Computed values

We ran r2SCAN+rVV10 on tricarbonyl(1,3-cyclohexadiene)ruthenium adsorbed on bare RuAl(110) (non-dissociative adsorption, θ = 1.00 nm⁻²) and found that its shortest Ru_ads–Al_surf bond distance is 2.64 Å, its shortest C_ads–Al_surf bond distance is 2.25 Å, its shortest C_ads–Ru_surf bond distance is 1.96 Å, its shortest O_ads–Ru_surf bond distance is 2.19 Å, its largest Δr(Ru–C) upon adsorption is 0.313 Å and its largest Δr(C–O) upon adsorption is 0.091 Å.